Computed values

## Ge2AsP in Pnma
r2SCAN+D4 results
computed difference between the minimum direct gap and the fundamental band gap of the freestanding monolayer: 0.02 eV
depth of the highest occupied state below the vacuum level in an isolated layer: 5.81 eV
vacuum level offset ΔE_vac between the two sides of an isolated layer: 0.00 eV
computed band gap shift of the free-standing single layer relative to the bulk: 1.63 eV
areal magnetization of an isolated monolayer: 0 μB per nm²

## NiZn in I4_1/amd
phonons alone in r2SCAN, at 300 K results
electron mean free path λ at 300 K (r2SCAN): 13.7 nm